First-principles data

4H-SiC, As_Si-Sc_Si complex, 4H polytype, charge +1, spin 1/2, on the hexagonal site of Si and the quasi-cubic site of Si, about Cs symmetry, nucleus: Sc with 5 C at 2.09 to 2.89 Å, part of the defect, 2.16 Å from the atom with the most spin / PBEsol on HSE06 geometries (remark: transition-metal guests' couplings missed their lab check) / a_iso(⁴⁵Sc) 3.52 MHz / axial anisotropic part b of the scandium-45 hyperfine tensor (A∥ = a + 2b) 22.1 MHz
shorted capacitor of tetragonal (P4mm) BaTiO3 (001) on SrO-ended SrRuO3(001) and under TiN(001), 17 cation planes thick, ending in TiO2, cubic perovskite SrRuO3 and rock-salt TiN strained to fit the film, abrupt single-domain model, polarized away from the top interface, at the interface that the polarization points away from / r²SCAN+rVV10 (remark: not checked against measurements; the top electrode is strained by up to 6.1%) / interlayer spacing between the last cation layer of the film and the first electrode layer 2.21 Å / out-of-plane buckling of the electrode's atomic layer adjacent to the film 0.23 Å / Q_Bader/A of the electrode's nearer half 2.46 e/nm² / average Bader charge of the film's outermost O atoms -1.28 e / maximum protrusion of film oxygen beyond the film's outermost cations 0.17 Å
Ta2N [P-31m], Pt on Ta's site / r2SCAN (remark: not checked against measurements) / dissolution energy of Pt with elemental bulk Pt and Ta as reference states 2.45 eV
CoSi₂ [Fm3̄m], freestanding 0.75-nm-thick (110)-oriented thin film, 4 atomic planes, ordered array of 5 F adatoms per nm² on the upper surface, at 300 K, current flow in the [11̄0] direction / r2SCAN (remark: not checked against measurements) / CRTA conductivity divided by the bulk value at identical τ 0.362
B4 ZnO, F_O-V_Zn complex, μ_tot(q = +1) = 2 μB, μ_tot(q = 0) = 1 μB / DD-r²SCAN + one-dimensional multiphonon theory with HSE06 coupling (remark: the carrier changes its orbital on the way; from an extrapolated curve; such values missed their lab check badly, and real capture can be far faster) / direct NMP hole capture cross section, 300 K, charge state 0 1.2e-14 cm²
cubic Sc₂O₃, F_O-Zr_Sc complex, ground-state structure at each charge state q / DD-r²SCAN (remark: not checked against measurements) / (+/0) defect level above the top of the valence band 5.46 eV / pressure derivative of the (+1/0) level position above the valence-band maximum 13 meV/GPa / d[EC − ε(+1/0)]/dP -4 meV/GPa
post-reactive complex for TiHF₃ + SiH₄ → TiH₂F₂ + SiH₃F (ligand exchange, gas phase), 2S+1 = 1 / ωB97X-D3(BJ) / interatomic distance R(Ti-F) for the bond cleaved during the reaction 2.17 Å / Mayer bond order (MBO) of the Ti–F bond cleaved during the reaction 0.21 / interatomic distance R(Si-H) for the bond cleaved during the reaction 2.55 Å / Mayer bond order (MBO) of the Si–H bond cleaved during the reaction 0.07 / Ti-H bond distance (bond that forms during the reaction) 1.69 Å / MBO of the Ti–H bond that forms in the reaction 0.88
O_i near the SiO₂/Si-strained Si₀.₇₅Ge₀.₂₅(001) interface, site in a-SiO₂ at 2.4 Å from interface no. 1, coordinated by 2 Si in the 0 state and by 2 Si in the -2 state / HSE06 (remark: one site in one model; the defect moves or rebonds away from this site; its depth differs with its charge; this method missed its lab check; includes rebonding) / configuration coordinate displacement ΔQ for the 0/-1 transition 13.4 amu^½ Å
near-interfacial H_i defect in the SiO₂-on-Si(001) structure (model #2), depth 0.1 Å in Si (interface 1), bonded to 2 Si in charge state +1 and to 1 Si in charge state -1 / r2SCAN (remark: one site in one model; a metastable level in HSE06; includes a wider rearrangement of the stack; its rebonding leaves an atom further out short of a bond; its depth differs with its charge; the same calculation in HSE06 missed its lab check) / trap energy ET − EV for the +1/0 transition, referenced to the Si valence band 0.59 eV
metal-ferroelectric-metal stack of (111)-oriented Pca2_1 Hf₀.₅Zr₀.₅O₂ and Ir(111) electrodes at zero bias, 6 cation planes thick, ordered alloy, fcc Ir strained to fit the film, abrupt single-domain model, polarization counted from cubic fluorite, with 1/2 O removed for each outermost cation at its top interface / TASK on r²SCAN+rVV10 geometries (remark: not checked against measurements; such voltages were far off in lab checks, mostly with the wrong sign) / (φn^top − φn^bottom)/e at zero displacement field -0.23 V
gaseous Cr(CO)4(NMe3), name: tetracarbonyl(trimethylamine)chromium / binary-encounter-Bethe (BEB) theory on Hartree-Fock orbitals with an ωB97M-V threshold (remark: not checked against measurements; its ionization threshold is unsure) / maximum total electron-impact ionization cross section 23.8 Å² / electron energy at the ionization cross section maximum 91 eV
wurtzite GaN [P6₃mc], In_Ga-V_N complex, charge +2, spin 1/2, about Cs symmetry, nucleus: Ga with 4 N at 1.94 to 1.95 Å, 3.29 Å from the atom with the most spin, mean of 2 alike / DD-PBE0 on HSE06 geometries / atomic spin population (Voronoi partitioning) 0.004 electrons
amorphous multicomponent oxide with In, Ga and Zn cations in a mole ratio of 1:4:1, In atom (bonded to 5 O; to 6 O without the defect; 2.39 Å from the defect) at an O vacancy holding one H (charge +1; as H on metal; the missing O was bonded to 1 In, 2 Ga and 1 Zn; nearest metals Ga at 1.8 Å, Zn at 2.1 Å, Ga at 2.3 Å, In at 2.4 Å and Ga at 3.5 Å) / r2SCAN (remark: not checked against measurements; a learned potential made the glass; without the cell's charged background, about 0.2 eV higher per unit of positive charge; with the core hole its sign may differ) / In 1s BE shift (initial state only) vs. mean In BE of the defect-free film 0.84 eV / defect-induced initial-state shift in the In 1s binding energy of the same atom 0.41 eV
LiF [Fm3̄m], shear plane (111), shear direction [112̄], remaining stresses zero / PBEsol (remark: the same calculation in r2SCAN missed its lab check; in r2SCAN an instability sets in before the peak) / ideal shear strength τ_max (first peak of true stress vs. strain) 10.8 GPa
bulk LaCl3 [P63/m], etch reaction LaCl3(s) + en(g) → LaCl3(en)(g) (en = ethylenediamine) / ωB97M-V//r²SCAN+rVV10 (remark: only r2SCAN+rVV10 has a lab check's verdict) / overall reaction energy per atom removed 1.60 eV
low-density amorphous InGaZnO₄ (4.75 g/cm³), Zn atom (neighbours O at 1.93, 1.96, 2.08 and 2.14 Å; nearest metal In at 3.08 Å; 1.91 Å from the defect) at an O vacancy (charge +2; the missing O was bonded to 1 In, 1 Ga and 2 Zn; nearest metals Zn at 1.9 Å, Ga at 2.2 Å, In at 2.6 Å, Zn at 2.7 Å and Zn at 3.0 Å) / r²SCAN ΔSCF (remark: not checked against measurements; a learned potential made the glass; includes a lasting rearrangement of the glass; without the cell's charged background, about 0.2 eV higher per unit of positive charge) / Zn 2p chemical shift in binding energy, referenced to the average of all Zn sites in the defect-free film 0.03 eV
TiSi [Pnma], randomly placed Si vacancies, 3.1 per 100 lattice sites, or 6% of the Si sites, begun with parallel moments / PBEsol (remark: relaxed without spin) / typical nearest-neighbour Si–Si separation 2.38 Å / typical dNN(Si→Ti) 2.54 Å / typical nearest-neighbour Ti–Ti separation 3.15 Å
a single Zr adatom on Nb(110) / transition-state theory on r²SCAN+rVV10 (remark: this method missed its lab check on barriers; only a scale, as the barrier is under 3 kT) / rate constant k_hop(400 °C) per path, easiest direction 1e+11 s⁻¹
gaseous GaH2(NEt2), name: (diethylamido)dihydridogallium / binary-encounter-Bethe (BEB) theory on G0W0 levels//ωB97X-D3(BJ) (remark: not checked against measurements) / electron-impact TICS at 70 eV 18.2 Å² / electron-impact TICS at 100 eV 17.7 Å² / electron-impact TICS at 200 eV 14.2 Å² / electron-impact TICS at 500 eV 8.54 Å² / electron-impact TICS at 1000 eV 5.27 Å²
bare Cu(111), C atom (in C3NiO3; bonded to O and Ni; one of 3 alike) of the adsorbed product of the step Ni(CO)4 → Ni(CO)3* + CO*, coverage 1.14 per nm² / r²SCAN+rVV10 (remark: the product may have lower forms) / d_C-O 1.15 Å / d_C-Ni 1.78 Å / height along the surface normal, measured from the adsorbate-free slab's topmost heavy atom 2.6 Å
a-In-Ga-O (cation ratio In:Ga = 1:5), Ga atom (bonded to 4 O; 2.41 Å from the defect) at an O vacancy holding one H (charge -1; as H on metal; the missing O was bonded to 3 Ga; nearest metals Ga at 1.4 Å, Ga at 1.9 Å, Ga at 2.0 Å, Ga at 3.2 Å and Ga at 3.5 Å) / r2SCAN (remark: not checked against measurements; a learned potential made the glass; metals trap two of the electrons, and in HSE06 such forms are almost never as stable as charge +1; without the cell's charged background, about 0.2 eV higher per unit of positive charge; with the core hole its sign may differ) / Ga 1s BE shift (initial state only) vs. mean Ga BE of the defect-free film 0.39 eV / defect-induced initial-state shift in the Ga 1s binding energy of the same atom 0.04 eV
luzonite Ga₃AlAs₄, point defect Pd_Ga, chemically ordered alloy / r²SCAN with HSE06 band edges (remark: unreliable, as a larger cell changes the relaxation energy greatly) / Franck–Condon shift for electron capture at charge 0 0.17 eV / ⟨ħω⟩ (e⁻ capture, initial q = 0) 23 meV
reaction AlH(CH₃)₂* → AlH(CH₃)* + CH₃* on Al/Sc-terminated Al₃Sc(111) precovered with 8.6 CH₃ per nm², slab area 1.16 × 10⁻¹⁴ cm² per cell / rev-vdW-DF2 (remark: this method puts whole depositions too far uphill; the layer rearranges into a higher form than its reference, and a lower one may exist) / energy of reaction with all species adsorbed separately 1.04 eV
isolated slab with 8 metal-atom layers built from bulk antipolar Pbca ZrO₂ in the (201) orientation, indexed with a = 10.1 Å, b = 5.3 Å, c = 5.1 Å, coverage of 6 H₂O per 75 Å² on each surface / one-shot HSE06 on r²SCAN+rVV10 orbitals and geometries (remark: not checked against measurements) / excess energy over the bulk monoclinic (P21/c) polymorph and free H₂O molecules at 0 K 38.6 meV per cation / parent-crystal ΔE vs. bulk monoclinic (P21/c) 54.5 meV per cation